{"formula": "ordered GeS0.25Se0.5Te0.25", "sg": "Pm", "case": "+1% biaxial strain in the (001) plane", "xc": "HSE06@PBE", "theoretical smallest direct gap [eV]": 1.248}
{"formula": "ordered AlP0.5As0.5", "sg": "P-4m2", "xc": "HSE06@PBE", "theoretical smallest direct gap [eV]": 2.110}
{"formula": "zinc-blende magnesium selenide", "sg": "F-43m", "experimental value": "band gap 4.05 eV (zinc blende, 300 K)", "xc": "HSE06@PBE", "theoretical smallest direct gap [eV]": 3.437}
{"formula": "WSeTe", "case": "sheet, -0.5% biaxial strain in its plane", "xc": "HSE06", "theoretical smallest direct gap [eV]": 2.068}
{"formula": "K4PtPdC4", "sg": "P-3m1", "xc": "HSE06@PBE", "theoretical smallest direct gap [eV]": 2.120}
{"formula": "Sn3Zn2CdS3Se3", "sg": "P31m", "xc": "HSE06@PBE", "theoretical smallest direct gap [eV]": 1.618}
{"formula": "ordered Sn0.5Ge2.5N4", "sg": "Pm", "case": "-3.6% biaxial strain in the (001) plane, other dimensions held", "xc": "HSEsol", "theoretical smallest direct gap [eV]": 3.343}
{"formula": "ordered ZnGe0.5Si0.5N2", "sg": "Pc", "case": "+0.75% biaxial strain in the (001) plane", "xc": "PBEsol", "theoretical smallest direct gap [eV]": 2.671}